Computed values

Crystal; Symmetry; System; Theory; Remark; Result
W3Se3S2Te; Cm; +6.75% shear strain between [100] and [010]; vdW-DF3-opt1; -; electron effective mass 0.61 m₀
cubic Sc3Ga; Pm-3m; -; GGA-PBEsol; -; mean atomic volume 20.2 Å³ per atom
tetragonal GaAl4As5; I-4m2; -; vdW-DF; doubtful: it includes the strain energy of another functional's geometry; enthalpy of formation -0.54 eV atom⁻¹
trigonal NpH3 (neptunium trihydride); P-3m1; -; HSE12; -; net magnetization 0.00 μ_B/atom